At the r²SCAN level, Mo2Ir5Pt (space group Amm2, #38) shows a volume of 14.5 Å³ per atom.